Fe1 Hf2 Ni1 [Fm-3m] by r2SCAN → largest atom-resolved magnetic moment 1.58 μ_B, saturation magnetisation μ_0M_s 0.27 T, magnitude of the spin polarisation P at the Fermi energy 20 %, ferromagnetic stabilization energy relative to the lowest competing magnetic order 19 meV per magnetic atom
Cs1 F6 In1 Zn1 [Imma] by PBE → mass per unit volume 4.33 g/cm3, energy above the convex hull of competing phases -31 meV/atom, E<sub>coh</sub> per atom 3.78 eV atom⁻¹
vanadium arsenide (VAs) [Cmcm] by r2SCAN → magnetization M 0.00 μ_B/atom
Co1 Gd2 Ge2 [C2/m] by r2SCAN → ΔH<sub>f</sub> -0.74 eV atom⁻¹
Li4Ag2F11 [Cm] by r2SCAN → average volume per atom 11.9 Å³/atom
Cl2 K1 Rb1 [Fm-3m] by r2SCAN → calculated smallest direct band-gap energy E<sub>g</sub>,dir 5.90 eV
Lu1 Mg3 N3 [P6<sub>3</sub>/mmc] by r2SCAN → magnetization M 0.00 μ_B/atom
Rb4 Te5 Tl4 Zn1 [I-4] by r2SCAN+rVV10 → magnetization M 0.00 μ_B/atom